Simulation summary

DFT-HSE06 run on m-zirconium oxide, O interstitial next to Ti incorporated on the Zr sublattice, charge +1, spin 1/2, about C1 symmetry, nucleus: Zr with 8 O at 2.10 to 2.37 Å, 2.2 Å from the atom with the most spin (remark: the isotropic part lacks core polarization) finished: axial ⁹¹Zr hyperfine coupling b (A∥ = a + 2b) = -0.26 MHz
DD-PBE0 on HSE06 geometries run on hafnium zirconate in No. 7, H interstitial next to Ti incorporated on the Hf sublattice, polar orthorhombic phase, Hf and Zr in alternate (001) planes, charge 0, spin 1/2, about C1 symmetry, nucleus: Zr with 7 O at 2.04 to 2.26 Å, 3.33 Å from the atom with the most spin (remark: hardly checked against measurements for such a metal; the isotropic part lacks core polarization) finished: axial ⁹¹Zr hyperfine coupling b (A∥ = a + 2b) = 0.20 MHz